DFT results

- Ca2Ag2PbSn3 in Cm, at 0.5 GPa: GGA-PBEsol near-Fermi-level density of states (DOS, window half-width ≈ 0.2 eV) 0.345 states/eV per atom, arithmetic mean of the Voigt and Reuss shear moduli 18.36 GPa, modulus of elasticity (Hill average) 49.72 GPa, polycrystalline Poisson's ratio ν (Hill average) 0.354, longitudinal sound velocity v_l (polycrystalline) 3.347 km s⁻¹, shear sound speed (polycrystalline) 1.590 km s⁻¹
- LaNiO3 in Pm-3m, #221: LAK near-Fermi-level density of states (DOS, window half-width ≈ 0.2 eV) 0.240 states/eV per atom
- MnCoAl in I4mm, #107: WC near-Fermi-level density of states (DOS, window half-width ≈ 0.2 eV) 0.970 states/eV per atom, mean magnitude of the group velocity on the Fermi surface 2.037 10⁵ m/s, spin polarization near the Fermi level 38.14 %, maximum spin magnetic moment on a single atom 1.972 μB
- MnFe3Pd3Ni in Pmm2, #25, +2.4% biaxial strain in the (001) plane, other dimensions held: r2SCAN meta-GGA (remark: doubtful: the average over energy may be far from the value at the Fermi level itself, and can even change the other way) near-Fermi-level density of states (DOS, window half-width ≈ 0.2 eV) 0.619 states/eV per atom
- InAl2 in P-3m1, #164, -3% biaxial strain in the (0001) plane, other dimensions held: vdW-DF-cx near-Fermi-level density of states (DOS, window half-width ≈ 0.2 eV) 0.405 states/eV per atom, mean magnitude of the group velocity on the Fermi surface 12.85 10⁵ m/s
- Hf2PdSi2 in C2/m, #12: SOGGA11 near-Fermi-level density of states (DOS, window half-width ≈ 0.2 eV) 0.413 states/eV per atom
- MgHfTe2 in P6_3/mmc, #194: AM05 near-Fermi-level density of states (DOS, window half-width ≈ 0.2 eV) 0.074 states/eV per atom
- Cs2NaVI6 in P-3m1: GGA-PBEsol (remark: doubtful: the average over energy may be far from the value at the Fermi level itself, and can even change the other way) near-Fermi-level density of states (DOS, window half-width ≈ 0.2 eV) 0.704 states/eV per atom
- Ti2TaV3C4 in P-3m1, #164: mBEEF near-Fermi-level density of states (DOS, window half-width ≈ 0.2 eV) 0.456 states/eV per atom, spin polarization near the Fermi level 21.57 %, maximum spin magnetic moment on a single atom 1.150 μB
- Rh2CoSe6 in C2/m, #12: vdW-DF-C09 near-Fermi-level density of states (DOS, window half-width ≈ 0.2 eV) 0.298 states/eV per atom
- ZrMo2Se4Te2 in Cm, +1.5% biaxial strain in the (010) plane: r2SCAN+rVV10 near-Fermi-level density of states (DOS, window half-width ≈ 0.2 eV) 0.428 states/eV per atom, elastic strain energy 2.188 meV/atom, average in-plane stress (tensile positive) 1.104 GPa
- Sn3SSe2Te3 in P3m1, #156: LAK near-Fermi-level density of states (DOS, window half-width ≈ 0.2 eV) 0.125 states/eV per atom
- CuInSn in P4mm, #99, at 2 GPa: SCAN near-Fermi-level density of states (DOS, window half-width ≈ 0.2 eV) 0.370 states/eV per atom
- ScZr4TiPb4 in P4/m, #83: GGA-PBEsol near-Fermi-level density of states (DOS, window half-width ≈ 0.2 eV) 0.997 states/eV per atom, arithmetic mean of the Voigt and Reuss shear moduli 53.06 GPa, modulus of elasticity (Hill average) 135.3 GPa, elastic stiffness c11 157.7 GPa, elastic stiffness c12 73.72 GPa, elastic stiffness c13 73.41 GPa
- HfFeAl5 in P4/mmm, #123: rVV10 (remark: doubtful: the average over energy may be far from the value at the Fermi level itself, and can even change the other way) near-Fermi-level density of states (DOS, window half-width ≈ 0.2 eV) 0.391 states/eV per atom
- TaSiC2 in Pmm2, #25: TPSS near-Fermi-level density of states (DOS, window half-width ≈ 0.2 eV) 0.326 states/eV per atom, mean magnitude of the group velocity on the Fermi surface 4.437 10⁵ m/s
- Pd5PbP in P4/mmm: DFT-LDA near-Fermi-level density of states (DOS, window half-width ≈ 0.2 eV) 0.396 states/eV per atom
- FeRhAg in P4/nmm, #129: r2SCAN meta-GGA (remark: not the ground state) near-Fermi-level density of states (DOS, window half-width ≈ 0.2 eV) 0.967 states/eV per atom, spin polarization near the Fermi level -12.98 %, maximum spin magnetic moment on a single atom 3.077 μB
- Hf2PtS4Te2 in P3m1, #156: r2SCAN+D3(BJ) near-Fermi-level density of states (DOS, window half-width ≈ 0.2 eV) 0.136 states/eV per atom
- BiI in F-43m, #216: rev-vdW-DF2 near-Fermi-level density of states (DOS, window half-width ≈ 0.2 eV) 1.211 states/eV per atom, mean magnitude of the group velocity on the Fermi surface 3.505 10⁵ m/s, total-energy difference E − E_C2/m 889.9 meV/atom
- Ga2Mg5Bi in I4/mmm, +1.6% biaxial strain in the (001) plane, other dimensions held: DFT-LDA near-Fermi-level density of states (DOS, window half-width ≈ 0.2 eV) 0.414 states/eV per atom
- CrRh4 in I4/m, #87, -3% biaxial strain in the (001) plane, other dimensions held: MS-B86bl near-Fermi-level density of states (DOS, window half-width ≈ 0.2 eV) 0.857 states/eV per atom, spin polarization near the Fermi level 26.28 %, maximum spin magnetic moment on a single atom 2.274 μB
- Sb6TeSe3 in Pm, +3.6% biaxial strain in the (100) plane, other dimensions held: WC near-Fermi-level density of states (DOS, window half-width ≈ 0.2 eV) 0.424 states/eV per atom
- ScZrCoSi2 in C2/m, #12: TPSS near-Fermi-level density of states (DOS, window half-width ≈ 0.2 eV) 0.554 states/eV per atom
- Zr6MnSn2 in P-62m, #189, at 4 GPa: SOGGA11 near-Fermi-level density of states (DOS, window half-width ≈ 0.2 eV) 1.098 states/eV per atom
- Au3Ni4In2 in C2/m, #12, +2% biaxial strain in the (001) plane: vdW-DF3-opt1 near-Fermi-level density of states (DOS, window half-width ≈ 0.2 eV) 0.599 states/eV per atom
- SrCaSn4 in P2/m, #10: r2SCAN meta-GGA (remark: doubtful) near-Fermi-level density of states (DOS, window half-width ≈ 0.2 eV) 0.104 states/eV per atom
- LiTmNiSn in F-43m, #216: PBEsol+SOC near-Fermi-level density of states (DOS, window half-width ≈ 0.2 eV) 2.462 states/eV per atom, maximum spin magnetic moment on a single atom 1.309 μB, max. abs. orbital moment on a single atom 2.433 μB
- HfFe2Al in Fm-3m, -2% uniaxial strain along [110]: HISS near-Fermi-level density of states (DOS, window half-width ≈ 0.2 eV) 0.359 states/eV per atom, spin polarization near the Fermi level -98.53 %, maximum spin magnetic moment on a single atom 0.669 μB
- cubic Laves phase UAl2: r2SCAN meta-GGA near-Fermi-level density of states (DOS, window half-width ≈ 0.2 eV) 1.433 states/eV per atom, spin polarization near the Fermi level 59.52 %, maximum spin magnetic moment on a single atom 2.413 μB
- Mn2RuGaN in P4/mmm, #123: GGA-PBEsol near-Fermi-level density of states (DOS, window half-width ≈ 0.2 eV) 0.694 states/eV per atom, spin polarization near the Fermi level -21.58 %, maximum spin magnetic moment on a single atom 1.356 μB, MAE (positive for easy axis) 0.005 meV/atom, E_MCA/V (easy axis positive) 0.074 MJ/m³, orbital moment m_orb of the most strongly magnetic element 0.018 μB
- CrIr3 in Pm-3m, #221, -0.75% uniaxial strain along [111]: OFR2 near-Fermi-level density of states (DOS, window half-width ≈ 0.2 eV) 0.700 states/eV per atom, mean magnitude of the group velocity on the Fermi surface 5.833 10⁵ m/s, spin polarization near the Fermi level 40.39 %, maximum spin magnetic moment on a single atom 1.905 μB, elastic strain energy 1.654 meV/atom, uniaxial stress σ (positive in tension) -5.056 GPa